Compound  Case  Functional  Remark  Loss of infrared intensity per cell, expressed as that of a single line of equal height [km/mol]
dimerized Si(100) slab (2×1 reconstruction, one terminal H per dimer atom)  loss peak (mostly the Si-H stretch of SiH bonded to three Si) in the infrared difference spectrum (after less before, reacting groups only, field normal to the surface, 20 cm-1 line width) of the step Si-H* + Hf(NEtMe)4 → Si-Hf(NEtMe)3* + HNEtMe, 1.2 nm² per periodic cell  r²SCAN+rVV10  not checked against measurements; this method's intensities are noisy on Si and Ge, and weak ones by twofold or more; the product may have lower forms  53
α-cristobalite SiO₂(101) surface with 4.9 single silanol groups per nm²  loss peak (mostly the O-H stretch of weakly hydrogen-bonded OH bonded to Si) in the infrared difference spectrum (after less before, reacting groups only, field normal to the surface, 20 cm-1 line width) of the step O-H* + Si(nPr)Cl3 → O-SiCl3* + C3H8, 1.6 nm² per periodic cell  r²SCAN+rVV10  not checked against measurements; the product may have lower forms  18
4H-SiC(0001) with bilayer steps and hydrogen termination  loss peak (mostly the Si-H stretch of SiH bonded to three C) in the infrared difference spectrum (after less before, reacting groups only, field normal to the surface, 20 cm-1 line width) of the step H* + H* → H2(g) (at an atom of a step's edge and the lower terrace's nearest (C-H and Si-H); with very narrow terraces), 2.6 nm² per periodic cell  r²SCAN+rVV10  not checked against measurements; the product may have lower forms  14
β-Si3N4(0001) with 6.0 NH2 and 6.0 NH per nm²  loss peak (mostly the scissor of NH2 bonded to Si) in the infrared difference spectrum (after less before, reacting groups only, field normal to the surface, 20 cm-1 line width) of the step N-H* + Hf(MeCp)2Me(OMe) → N-Hf(MeCp)2(OMe)* + CH4, 1.5 nm² cell  r²SCAN+rVV10  not checked against measurements; the product may have lower forms  84